At the r2SCAN + spin-orbit coupling level, C9H8N2O2S (space group P21) shows a valence-band spin-splitting energy of 1 meV and a conduction band spin-splitting energy of 0.00 meV.

According to r2SCAN + spin-orbit coupling, CsCaBi (space group P4/nmm) has a valence-band spin-splitting energy of 0.00 meV, a valence-band linear Rashba/Dresselhaus spin-splitting coefficient of 0.00 eV Å, a conduction band spin-splitting energy of 0.00 meV and a CB spin-splitting coefficient α of 0.00 eV Å.